Crystal; Space group; Method; Result
BeBrCl; Ima2; revPBE+D3(BJ); computed bandgap 5.97 eV
Bi3As; Cm; PBE; V/N 32.9 Å³/atom